Task: estimate the DFT (r2SCAN) result for an In atom (neighbours O at 2.13, 2.14, 2.19 and 2.23 Å; H at 1.83 Å; nearest metal Ga at 2.96 Å; 1.83 Å from the defect) at an O vacancy holding one H (charge -1; as H on metal; the missing O was bonded to 2 In and 1 Ga; nearest metals Ga at 1.7 Å, In at 1.8 Å, In at 2.2 Å, Ga at 3.1 Å and Ga at 3.4 Å) in non-crystalline In–Ga–Zn oxide with [In]:[Ga]:[Zn] = 3:2:1 (remark: not checked against measurements; a learned potential made the glass; it may ionize in a larger cell; metals trap two of the electrons, and in HSE06 such forms are almost never as stable as charge +1; without the cell's charged background, about 0.2 eV higher per unit of positive charge; with the core hole its sign may differ).
Answer: initial-state In 1s core-level shift (CLS) from the mean In binding energy in the defect-free film 0.30 eV and In 1s binding energy shift without final-state effects, relative to the same atom in the absence of the defect 0.21 eV

Q: What does DFT (r2SCAN) give for an In atom (bonded to 5 O; 3.74 Å from the defect) at an O vacancy (charge +2; the missing O was bonded to 4 In; nearest metals In at 2.2 Å, In at 2.3 Å, In at 2.3 Å, In at 2.5 Å and In at 3.6 Å) in amorphous InGaO_x (In/Ga = 2/1) (remark: not checked against measurements; a learned potential made the glass; without the cell's charged background, about 0.2 eV higher per unit of positive charge; with the core hole its sign may differ)?
A: The initial-state In 1s core-level shift (CLS) from the mean In binding energy in the defect-free film is 0.35 eV and the In 1s binding energy shift without final-state effects, relative to the same atom in the absence of the defect is 0.25 eV.

Q: What does DFT (r2SCAN) give for an In atom (bonded to 5 O; 3.51 Å from the defect) at interstitial H (charge -1; as a hydroxyl; nearest metals Zn at 2.5 Å, Zn at 2.6 Å, Ga at 2.7 Å, In at 2.7 Å and In at 2.8 Å) in non-crystalline In–Ga–Zn oxide with [In]:[Ga]:[Zn] = 5:1:6 (remark: not checked against measurements; a learned potential made the glass; it may ionize in a larger cell; metals trap two of the electrons, and in HSE06 such forms are almost never as stable as charge +1; includes a lasting rearrangement of the glass; without the cell's charged background, about 0.2 eV higher per unit of positive charge; with the core hole its sign may differ)?
A: The initial-state In 1s core-level shift (CLS) from the mean In binding energy in the defect-free film is 0.12 eV and the In 1s binding energy shift without final-state effects, relative to the same atom in the absence of the defect is 0.15 eV.

Task: estimate the DFT (r2SCAN) result for an In atom (bonded to 5 O; 3.11 Å from the defect) at an O vacancy (charge 0; the missing O was bonded to 2 In and 1 Zn; nearest metals In at 1.7 Å, In at 2.2 Å, Zn at 2.4 Å, In at 3.0 Å and In at 3.1 Å) in non-crystalline In–Ga–Zn oxide with [In]:[Ga]:[Zn] = 2:1:3 (remark: not checked against measurements; a learned potential made the glass; with the core hole its sign may differ).
Answer: initial-state In 1s core-level shift (CLS) from the mean In binding energy in the defect-free film 0.31 eV and In 1s binding energy shift without final-state effects, relative to the same atom in the absence of the defect 0.01 eV

Q: What does DFT (r2SCAN) give for an In atom (with a share of the trapped electrons; neighbours O at 2.12, 2.14, 2.14, 2.15 and 2.40 Å; nearest metal Ga at 2.68 Å; 2.22 Å from the defect) at an O vacancy (charge 0; the missing O was bonded to 1 In and 2 Ga; nearest metals Ga at 1.2 Å, In at 2.2 Å, Ga at 2.6 Å, Ga at 2.8 Å and Ga at 3.5 Å) in amorphous InGaO_x (In/Ga = 1/2) (remark: not checked against measurements; a learned potential made the glass; with the core hole its sign may differ)?
A: The initial-state In 1s core-level shift (CLS) from the mean In binding energy in the defect-free film is -0.46 eV and the In 1s binding energy shift without final-state effects, relative to the same atom in the absence of the defect is 0.19 eV.

Q: What does DFT (r2SCAN) give for an In atom (neighbours O at 2.01, 2.09, 2.13, 2.14 and 2.32 Å; nearest metal In at 3.13 Å; 2.61 Å from the defect) at interstitial H (charge +1; as a hydroxyl; nearest metals Zn at 2.6 Å, In at 2.6 Å, In at 2.7 Å, In at 2.7 Å and In at 2.8 Å) in non-crystalline In–Ga–Zn oxide with [In]:[Ga]:[Zn] = 5:1:3 (remark: not checked against measurements; a learned potential made the glass; without the cell's charged background, about 0.2 eV higher per unit of positive charge; with the core hole its sign may differ)?
A: The initial-state In 1s core-level shift (CLS) from the mean In binding energy in the defect-free film is 0.17 eV and the In 1s binding energy shift without final-state effects, relative to the same atom in the absence of the defect is 0.27 eV.

Q: What does DFT (r2SCAN) give for an In atom (bonded to 6 O; 2.57 Å from the defect) at an O vacancy (charge +2; the missing O was bonded to 4 In; nearest metals In at 2.4 Å, In at 2.4 Å, In at 2.5 Å, In at 2.6 Å and Zn at 3.7 Å) in amorphous In-Zn oxide (In:Zn = 5:1) (remark: not checked against measurements; a learned potential made the glass; without the cell's charged background, about 0.2 eV higher per unit of positive charge; with the core hole its sign may differ)?
A: The initial-state In 1s core-level shift (CLS) from the mean In binding energy in the defect-free film is 0.23 eV and the In 1s binding energy shift without final-state effects, relative to the same atom in the absence of the defect is 0.21 eV.

Q: What does DFT (r2SCAN) give for an In atom (bonded to 5 O and 1 H; to 6 O without the defect; 2.10 Å from the defect) at an O vacancy holding two H (charge +2; as one H on metal and a hydroxyl; the missing O was bonded to 3 In and 1 Ga; nearest metals Ga at 1.8 Å, In at 2.2 Å, In at 2.5 Å, In at 2.8 Å and In at 3.6 Å) in amorphous In-Ga-Zn oxide (In:Ga:Zn = 10:1:1) (remark: not checked against measurements; a learned potential made the glass; includes a lasting rearrangement of the glass; without the cell's charged background, about 0.2 eV higher per unit of positive charge; with the core hole its sign may differ)?
A: The initial-state In 1s core-level shift (CLS) from the mean In binding energy in the defect-free film is 0.26 eV and the In 1s binding energy shift without final-state effects, relative to the same atom in the absence of the defect is 0.48 eV.

Task: estimate the DFT (r2SCAN) result for an In atom (bonded to 5 O; 3.85 Å from the defect) at an O vacancy (charge 0; the missing O was bonded to 2 In and 2 Zn; nearest metals In at 1.4 Å, Zn at 1.7 Å, In at 2.6 Å, Zn at 2.7 Å and Zn at 3.0 Å) in amorphous InZnO_x (In/Zn = 1/1) (remark: not checked against measurements; a learned potential made the glass; it may ionize in a larger cell; with the core hole its sign may differ).
Answer: initial-state In 1s core-level shift (CLS) from the mean In binding energy in the defect-free film 0.18 eV and In 1s binding energy shift without final-state effects, relative to the same atom in the absence of the defect -0.03 eV

Q: What does DFT (r2SCAN) give for an In atom (bonded to 7 O; 2.66 Å from the defect) at interstitial H (charge +1; as a hydroxyl; nearest metals Ga at 2.4 Å, Ga at 2.5 Å, In at 2.6 Å, In at 2.6 Å and In at 2.7 Å) in amorphous InGaO_x (In/Ga = 1/1) (remark: not checked against measurements; a learned potential made the glass; without the cell's charged background, about 0.2 eV higher per unit of positive charge; with the core hole its sign may differ)?
A: The initial-state In 1s core-level shift (CLS) from the mean In binding energy in the defect-free film is -0.14 eV and the In 1s binding energy shift without final-state effects, relative to the same atom in the absence of the defect is 0.07 eV.

Q: What does DFT (r2SCAN) give for an In atom (with a share of the trapped electrons; neighbours O at 2.05, 2.06, 2.18 and 2.39 Å; nearest metal Ga at 2.66 Å; 1.82 Å from the defect) at an O vacancy holding one H (charge -1; as H on metal; the missing O was bonded to 3 In and 1 Ga; nearest metals Ga at 1.6 Å, In at 1.8 Å, In at 2.3 Å, In at 2.7 Å and In at 3.4 Å) in non-crystalline In–Ga–Zn oxide with [In]:[Ga]:[Zn] = 3:1:1 (remark: not checked against measurements; a learned potential made the glass; metals trap two of the electrons, and in HSE06 such forms are almost never as stable as charge +1; without the cell's charged background, about 0.2 eV higher per unit of positive charge; with the core hole its sign may differ)?
A: The initial-state In 1s core-level shift (CLS) from the mean In binding energy in the defect-free film is 0.18 eV and the In 1s binding energy shift without final-state effects, relative to the same atom in the absence of the defect is -0.07 eV.

Task: estimate the DFT (r2SCAN) result for an In atom (bonded to 6 O; 3.52 Å from the defect) at an O vacancy with one H 3.9 Å away (charge -1; as H on metal; the missing O was bonded to 1 In, 2 Ga and 1 Zn; the metals nearest to the vacant site are Ga at 1.8 Å, In at 2.0 Å, In at 2.2 Å, Zn at 2.5 Å and In at 3.2 Å) in non-crystalline In–Ga–Zn oxide with [In]:[Ga]:[Zn] = 1:2:1 (remark: not checked against measurements; a learned potential made the glass; the structure isn't a minimum in HSE06; metals trap two of the electrons, and in HSE06 such forms are almost never as stable as charge +1; without the cell's charged background, about 0.2 eV higher per unit of positive charge; with the core hole its sign may differ).
Answer: initial-state In 1s core-level shift (CLS) from the mean In binding energy in the defect-free film 0.35 eV and In 1s binding energy shift without final-state effects, relative to the same atom in the absence of the defect 0.06 eV

Q: What does DFT (r2SCAN) give for an In atom (bonded to 5 O; to 6 O without the defect; 2.23 Å from the defect) at an O vacancy (charge 0; the missing O was bonded to 4 In; nearest metals In at 1.7 Å, In at 2.2 Å, In at 2.4 Å, In at 2.8 Å and In at 3.3 Å) in amorphous In-Ga oxide (In:Ga = 3:1) (remark: not checked against measurements; a learned potential made the glass; it may ionize in a larger cell; with the core hole its sign may differ)?
A: The initial-state In 1s core-level shift (CLS) from the mean In binding energy in the defect-free film is -0.22 eV and the In 1s binding energy shift without final-state effects, relative to the same atom in the absence of the defect is 0.36 eV.

Q: What does DFT (r2SCAN) give for an In atom (bonded to 6 O; 2.87 Å from the defect) at interstitial H (charge +1; as a hydroxyl; nearest metals In at 2.7 Å, Zn at 2.7 Å, Zn at 2.8 Å, In at 2.8 Å and In at 2.9 Å) in non-crystalline In–Ga–Zn oxide with [In]:[Ga]:[Zn] = 4:1:1 (remark: not checked against measurements; a learned potential made the glass; without the cell's charged background, about 0.2 eV higher per unit of positive charge; with the core hole its sign may differ)?
A: The initial-state In 1s core-level shift (CLS) from the mean In binding energy in the defect-free film is 0.20 eV and the In 1s binding energy shift without final-state effects, relative to the same atom in the absence of the defect is 0.25 eV.

Task: estimate the DFT (r2SCAN) result for an In atom (bonded to 5 O; 3.58 Å from the defect) at an O vacancy holding one H (charge -1; as H on metal; the missing O was bonded to 1 In and 3 Zn; nearest metals Zn at 1.9 Å, Zn at 2.1 Å, In at 2.3 Å, Zn at 2.4 Å and Zn at 2.8 Å) in amorphous InZnO_x (In/Zn = 1/2) (remark: not checked against measurements; a learned potential made the glass; it may ionize in a larger cell; metals trap two of the electrons, and in HSE06 such forms are almost never as stable as charge +1; without the cell's charged background, about 0.2 eV higher per unit of positive charge; with the core hole its sign may differ).
Answer: initial-state In 1s core-level shift (CLS) from the mean In binding energy in the defect-free film 0.51 eV and In 1s binding energy shift without final-state effects, relative to the same atom in the absence of the defect -0.11 eV

Q: What does DFT (r2SCAN) give for an In atom (bonded to 6 O; 3.76 Å from the defect) at an O vacancy holding one H (charge -1; as H on metal; the missing O was bonded to 2 In and 1 Ga; nearest metals In at 1.8 Å, In at 1.8 Å, Ga at 2.1 Å, In at 3.1 Å and Ga at 3.2 Å) in non-crystalline In–Ga–Zn oxide with [In]:[Ga]:[Zn] = 4:2:3 (remark: not checked against measurements; a learned potential made the glass; it may ionize in a larger cell; metals trap two of the electrons, and in HSE06 such forms are almost never as stable as charge +1; without the cell's charged background, about 0.2 eV higher per unit of positive charge; with the core hole its sign may differ)?
A: The initial-state In 1s core-level shift (CLS) from the mean In binding energy in the defect-free film is 0.20 eV and the In 1s binding energy shift without final-state effects, relative to the same atom in the absence of the defect is -0.06 eV.